DFT results

| crystal | case | theory | remark | removal energy (at the easiest site found, with any ligands taken from the surface) [eV] |
|---|---|---|---|---|
| initially clean InP(110) after adsorption of 4.1 I atoms per nm² | removal of one surface atom as InI3(g), surface unit cell of 1.47 nm² | RPBE//r2SCAN+rVV10 | not checked against measurements; a rebuilt layer, which a real surface needn't reach; an upper bound | 1.84 |